Calculated properties

| Compound | Space group | System | Functional | Remark | Result |
|---|---|---|---|---|---|
| TiHf3N4 | C2/m | substitutional O impurity at the N site (site 1 of 5), 1 in 24 | HSE06 hybrid DFT | - | density of states within about 0.4 eV of the Fermi level 0.302 states/eV per atom |
| Ca2PtAu | Fm-3m | Zr substituting for Ca, 1 in 16 | HISS | - | density of states within about 0.4 eV of the Fermi level 0.406 states/eV per atom |
| PtSn2TaSe8 | P3m1 | substitutional Ga impurity at the Sn site (site 2 of 2), 12.5% Ga | HSE12s | - | density of states within about 0.4 eV of the Fermi level 0.222 states/eV per atom |
| Pd9MnHf2 | P4/mmm | substitutional Sc impurity at the Hf site, 1 in 4 | HISS | - | density of states within about 0.4 eV of the Fermi level 0.268 states/eV per atom; spin polarisation near the Fermi level -6.63 %; net spin moment of the cell 9.505 μB; largest spin moment on one atom 4.608 μB |
| Co2NiB | C2 | N substituting for B, 1 in 8 | GGA-PBEsol | - | density of states within about 0.4 eV of the Fermi level 1.036 states/eV per atom; spin polarisation near the Fermi level -50.04 %; net spin moment of the cell 20.2 μB; largest spin moment on one atom 1.626 μB |
| Hf6GeAs2 | P31m | neutral O interstitial, 27-atom cell | r2SCAN meta-GGA | - | density of states within about 0.4 eV of the Fermi level 0.406 states/eV per atom |
| Sc2SbTe | R3m | neutral Sc vacancy (site 1 of 2), 28-atom cell | GGA-PBEsol | - | density of states within about 0.4 eV of the Fermi level 0.466 states/eV per atom |
| Si4C | I41/amd | substitutional P impurity at the Si site (next to 2 C), 1 in 40 | GFN1-xTB (tight binding) | - | density of states within about 0.4 eV of the Fermi level 0.133 states/eV per atom |
| HfMn4As2 | P42/mnm | - | HSE06 hybrid DFT | - | density of states within about 0.4 eV of the Fermi level 0.439 states/eV per atom; spin polarisation near the Fermi level -26.43 %; largest spin moment on one atom 3.298 μB |
| Sn5Au3Ni3La3Sb | P2 | far pair | r²SCAN+SOC | - | density of states within about 0.4 eV of the Fermi level 0.399 states/eV per atom |
| ReZrSe4 | - | substitutional Bi impurity at the Re site in a sheet, 1 in 6 | r2SCAN meta-GGA | - | density of states within about 0.4 eV of the Fermi level 0.365 states/eV per atom |
| GaBa2Te4 | P21/m | neutral Te vacancy (site 3 of 3), 28-atom cell | GGA-PBEsol | doubtful | density of states within about 0.4 eV of the Fermi level 0.025 states/eV per atom |